When InPO4 [No. 216] is calculated with HSE06, the formation energy is -2.0 eV per atom.
When BaPbCdO2Br2 [Cm] is calculated with LDA (remark: doubtful: it includes the strain energy of another functional's geometry), the formation energy is -1.8 eV per atom.
When MnRuNiAl [No. 216] is calculated with AM05, the formation energy is -0.3 eV per atom.
When Ir3Ge [No. 140] is calculated with PET-OMAD-S (machine-learned potential), the formation energy is -0.1 eV per atom.